Simulation summary

r2SCAN run on Ga-Zn-O in the amorphous phase (Ga:Zn at. ratio 1:5), Zn atom (bonded to 4 O; 3.16 Å from the defect) at an O vacancy (charge 0; the missing O was bonded to 4 Zn; nearest metals Zn at 1.6 Å, Zn at 1.7 Å, Zn at 1.9 Å, Zn at 2.4 Å and Zn at 3.1 Å) (remark: such values missed their lab check; a learned potential made the glass; the sign means little, as η is near 1) finished: ⁶⁷Zn quadrupolar coupling constant C_Q = -17.1 MHz, asymmetry parameter of the nuclear quadrupole interaction = 0.97